First-principles data

DFT-PBE run on CoNiCuSn [#11], (0 1 0) surface plane, t_film = 6.4 Å finished: WF = 4.5 eV